DFT results

## reaction Co(tmeda)Cl2* → CoCl2* + tmeda* on Si-terminated CoSi2(111) precovered with 8.1 Cl per nm², 1.49 nm² cell, tmeda: tetramethylethylenediamine
rev-vdW-DF2 results
remark: this method missed its lab check on clean surfaces' barriers; the surface itself rearranges; only an estimate, as no saddle converged
barrier height from the adsorbed reactant to the transition state: 2.27 eV
transition-state energy referenced to the vapour-phase reactant: 1.30 eV

## gas-phase reaction MoO2Br2 + SiH(OSiH3)3 → MoH(O)2Br + SiBr(OSiH3)3, second reactant: a molecular model of a hydride; surface modeled: silica
ωB97M-V//ωB97X-D3(BJ) results
remark: not checked against measurements
reaction Gibbs energy Δ_rG at 300 °C and 1 bar: 19.0 kJ mol⁻¹
reaction Gibbs energy Δ_rG at 400 °C and 1 bar: 17.8 kJ mol⁻¹

## Al diffusion along the Σ13 (31-40)[0001] symmetric tilt grain boundary in hcp Ru
DFT-PBEsol results
remark: the same calculation in r2SCAN missed its lab check
E_m of the Al–vacancy complex on Ru sites, ∥ [0001]: 1.65 eV
E_m of the Al–vacancy complex on Ru sites, ∥ [57̄20]: 1.71 eV
barrier to aluminum migration by an interstitial or interstitialcy mechanism along [0001]: 1.57 eV
barrier to aluminum migration by an interstitial or interstitialcy mechanism along [57̄20]: 2.23 eV

## hexagonal GaN, complex of an interstitial beryllium atom and scandium replacing gallium (Beᵢ–Sc_Ga), charge +2, atom: Sc with 4 N at 2.05 to 2.16 Å, part of the defect
HSE06 ΔSCF on r2SCAN geometries results
remark: such values missed their lab check, which had only other elements
Sc 2p core-level shift with respect to Sc_Ga in the 0 charge state: 1.14 eV

## amorphous gallium zinc oxide with an atomic Ga:Zn ratio of 2:1, O atom (neighbours Ga at 1.80 Å (which has 4 O), Zn at 1.90 Å (4 O), Zn at 1.97 Å (5 O)), defect-free, quenched sample 7, 1 eV broadening, energy scale calibrated to ZnO's measured peak
r2SCAN with a full core hole results
remark: such values missed their lab check; a learned potential made the glass
O K-edge XANES onset energy at σ = 0.25 Mb: 531.99 eV
E_centroid (O K-edge XAS, 528–548 eV): 539.14 eV
O K-edge NEXAFS peak position (1st of 3): 534.2 eV
absorption peak position E_peak at the O K edge (peak 2 of 3): 537.1 eV
O K-edge XANES peak position (peak 3 of 3): 545.6 eV

## ZrO₂(1̄11) (monoclinic, hydroxylated, bridging OH at 4.5 nm⁻²), N atom (bonded to 2 C and Sn; one of 2 alike) of intact adsorbed Sn(NMe2)4, coverage 0.75 per nm²
r2SCAN+rVV10 results
remark: a bond of the surface opens
N-C bond length (min): 1.44 angstrom
largest bond length d(N–C): 1.45 angstrom
N–Sn bond length: 2.10 angstrom
height along the surface normal, measured from the adsorbate-free slab's topmost heavy atom: 3.3 angstrom

## hydroxylated α-Al₂O₃(0001) (5.1 terminal OH/nm², 5.1 bridging OH/nm²), surface O atom (bonded to Al, and to Si of the adsorbate; level with the adsorbate-free surface's top heavy atom) beside the adsorbed product of the step O-H* + SiMe3(NMe2) → O-SiMe3* + HNMe2, coverage 0.73 per nm²
PBEsol ΔSCF on r2SCAN+rVV10 geometries results
remark: its lab check passed, but had no case like this; the product may have lower forms
O 1s binding energy (referenced to the vacuum level of the adsorbate-free surface, calibrated to one measured line): 536.04 eV
binding energy offset of the oxygen 1s photoemission peak from the substrate's own peak: -0.47 eV

## clean m-HfO₂(1̄11), O atom (in C9H21O3Ti; bonded to C and Ti, and to Hf of the surface; one of 2 alike) of the adsorbed product of the step Ti(OiPr)4 → Ti(OiPr)3* + OiPr*, coverage 0.76 per nm²
HSE06 ΔSCF on r2SCAN+rVV10 geometries results
remark: its lab check passed, but had no case like this; the product may have lower forms
O 1s binding energy (referenced to the vacuum level of the adsorbate-free surface, calibrated to one measured line): 536.93 eV
binding energy offset of the oxygen 1s photoemission peak from the substrate's own peak: 1.44 eV